{"compound": "amorphous Al2O3 on amorphous InGaZnO4", "system": "added In atom (bonded to 4 O at 2.00 to 2.20 Å; 1.4 Å into the amorphous Al2O3 from the interface) at In on Al's site (charge 0; 1.4 Å into the amorphous Al2O3 from the interface) in a stack", "method": "HSE06", "remark": "one small model of the interface; includes a wider rearrangement of the stack; atoms move off their sites", "ground-state In partial charge from intrinsic atomic orbitals [e]": 1.35}
{"compound": "amorphous HfO₂ on an amorphous InGaZn₄O₇ substrate", "system": "In atom (bonded to 5 O at 2.01 to 2.19 Å; 2.0 Å from the defect's centre; 1.9 Å into the amorphous InGaZn4O7 from the interface) at an O vacancy with added 2 H (charge +4; 1.0 Å into the amorphous InGaZn4O7 from the interface) in a stack", "method": "HSE06", "remark": "one small model of the interface; includes a wider rearrangement of the stack; the passivant doesn't stay bonded at the defect", "ground-state In partial charge from intrinsic atomic orbitals [e]": 1.07}